| Formula | Space group | Theory | Lowest optical phonon at the zone centre (negative if imaginary) [cm⁻¹] |
|---|---|---|---|
| HfS2 | Pca21 | MACE-MPA-0 (machine-learned potential) | 53.16 |